Crystal, Symmetry, Case, Method, Remark, Result
LaCuAlSi2, I-4m2, "(100) surface, 8.1 Å film", DFT-LDA, doubtful, D(E) averaged from about 0.2 eV below to about 0.2 eV above EF 0.356 states/eV per atom
Fe₆CoPd₅, Immm, "(0 0 1) slab, thickness t = 5.6 Å", r2SCAN meta-GGA, -, D(E) averaged from about 0.2 eV below to about 0.2 eV above EF 0.735 states/eV per atom; spin polarization near EF -66.07 %; largest local spin magnetic moment μ_spin 3.338 μB
Y₆GaAs₂, -, "(10-10) film, roughly 14 angstroms thick, using the ordered phase's crystallographic axes, outermost yttrium atoms replaced by scandium", DFT (PBEsol), -, D(E) averaged from about 0.2 eV below to about 0.2 eV above EF 1.288 states/eV per atom
Ta8Pd, I4/mmm, "(100) surface, 9.6 Å film", r2SCAN meta-GGA, -, D(E) averaged from about 0.2 eV below to about 0.2 eV above EF 0.987 states/eV per atom
TaAu, P4/mmm, "(1 1 0) slab, thickness t = 12.2 Å", r2SCAN meta-GGA, -, D(E) averaged from about 0.2 eV below to about 0.2 eV above EF 0.764 states/eV per atom
CaNbO₃, Pnma, "(0 0 1) slab, thickness t = 10.9 Å", DFT (PBEsol), -, D(E) averaged from about 0.2 eV below to about 0.2 eV above EF 0.331 states/eV per atom
gold, R3̄m, "(0001) slab, thickness t = 14.3 Å", optPBE-vdW, -, D(E) averaged from about 0.2 eV below to about 0.2 eV above EF 0.307 states/eV per atom
BaZnAl2, R-3m, "(11-20) surface, 8.6 Å film", PBEsol+D3(BJ), -, D(E) averaged from about 0.2 eV below to about 0.2 eV above EF 0.671 states/eV per atom
Cu3Sn2Bi, P63/mmc, "(10-10) surface, 10.9 Å film", DFT (PBEsol), doubtful, D(E) averaged from about 0.2 eV below to about 0.2 eV above EF 0.368 states/eV per atom
Pd₂NiAu, R3̄m, "(101̄0) slab, thickness t = 4.8 Å", HISS, -, D(E) averaged from about 0.2 eV below to about 0.2 eV above EF 0.242 states/eV per atom; spin polarization near EF -14.03 %; largest local spin magnetic moment μ_spin 1.557 μB
Pd₅Zn, P6̄2m, -, HSE06 hybrid DFT, -, D(E) averaged from about 0.2 eV below to about 0.2 eV above EF 0.863 states/eV per atom
Hf₄CuZn, P4/mmm, "(1 1 0) slab, thickness t = 8.9 Å", r2SCAN meta-GGA, -, D(E) averaged from about 0.2 eV below to about 0.2 eV above EF 0.963 states/eV per atom
CoPtNiSi3, R3m, -, rMS-RPBEl, -, D(E) averaged from about 0.2 eV below to about 0.2 eV above EF 0.494 states/eV per atom
TaTe₂Br₂, C2/m, "(1 1 0) slab, thickness t = 11.1 Å", DFT (PBEsol), -, D(E) averaged from about 0.2 eV below to about 0.2 eV above EF 0.456 states/eV per atom
Fe2TlS2, I4/mmm, -, BEEF-vdW, -, D(E) averaged from about 0.2 eV below to about 0.2 eV above EF 0.307 states/eV per atom
Ag₃Sn, -, "(100) film, film thickness ca. 9 Å, Miller–Bravais indices {11-20} in the hexagonal parent, Au substitution at the outermost Ag positions", DFT (PBEsol), doubtful, D(E) averaged from about 0.2 eV below to about 0.2 eV above EF 0.471 states/eV per atom
CaSc₄Pd₅, P4/mmm, "(1 1 0) slab, thickness t = 9.4 Å", DFT (PBEsol), -, D(E) averaged from about 0.2 eV below to about 0.2 eV above EF 0.619 states/eV per atom
WNi₂, P6/mmm, -, AM05, -, D(E) averaged from about 0.2 eV below to about 0.2 eV above EF 0.767 states/eV per atom; mean carrier speed at the Fermi energy 4.302 10⁵ m/s; Voigt–Reuss–Hill shear modulus 112.9 GPa; modulus of elasticity (Hill average) 298.8 GPa; C11 477.8 GPa; C12 224.9 GPa
WRh₂Co, -, "(100) film, ~8 Å thick ({0001} of the parent hexagonal lattice), outermost Co replaced by Ir", HSE06 hybrid DFT, -, D(E) averaged from about 0.2 eV below to about 0.2 eV above EF 0.326 states/eV per atom; spin polarization near EF -10.54 %; largest local spin magnetic moment μ_spin 2.057 μB
Co5Si, P4/mmm, "(110) surface, 5.4 Å film", HISS, "doubtful: the cells may be in different spin or electronic states, so their differences needn't come from the stated change", D(E) averaged from about 0.2 eV below to about 0.2 eV above EF 0.168 states/eV per atom; spin polarization near EF 43.36 %; largest local spin magnetic moment μ_spin 2.145 μB
KRuPb2O6, P21/c, "(010) surface, 9.4 Å film", r2SCAN meta-GGA, -, D(E) averaged from about 0.2 eV below to about 0.2 eV above EF 0.098 states/eV per atom; largest local spin magnetic moment μ_spin 1.400 μB
Pt2CuIn, I4/mmm, "(100) surface, 8.1 Å film", r2SCAN+SOC, -, D(E) averaged from about 0.2 eV below to about 0.2 eV above EF 0.419 states/eV per atom
HfPd8Al2, Immm, "(010) surface, 10.3 Å film", HSE06 hybrid DFT, -, D(E) averaged from about 0.2 eV below to about 0.2 eV above EF 0.208 states/eV per atom
Pd₄Ge, Cmmm, "(1 0 0) slab, thickness t = 8.0 Å", rev-vdW-DF2, -, D(E) averaged from about 0.2 eV below to about 0.2 eV above EF 0.429 states/eV per atom